Simulation summary

pristine ruthenium (0001) substrate, surface Ru atom (bonded to 9 Ru, and to Si and I of the adsorbate; 0.1 Å above the adsorbate-free surface's top heavy atom) beside reacted SiI4 (split into Si (on Ru) and 4 × I (on Ru)), coverage 0.99 per nm² by r2SCAN ΔSCF on r2SCAN+rVV10 geometries (remark: its lab check passed, but had no case like this; other products may be lower) => core-level Ru 3d5/2 binding energy (from the Fermi level, calibrated to one measured line) 279.67 eV, core-level Ru 3d5/2 binding-energy shift (relative to the substrate's own line) -0.33 eV, initial-state part of the Ru 3d5/2 shift (relative to the substrate's own line) -0.30 eV, final-state (screening) part of the Ru 3d5/2 shift (relative to the substrate's own line) -0.03 eV
pristine RuAl(110), surface Ru atom (bonded to 6 Al and 4 Ru, and to Cl of the adsorbate; 0.1 Å above the adsorbate-free surface's top heavy atom; one of 4 alike) beside intact adsorbed ZrCl4, coverage 1.00 per nm² by RPBE ΔSCF on r2SCAN+rVV10 geometries (remark: its lab check passed, but had no case like this; its calibration, in a metal, may not carry over) => core-level Ru 3d5/2 binding energy (from the Fermi level, calibrated to one measured line) 278.63 eV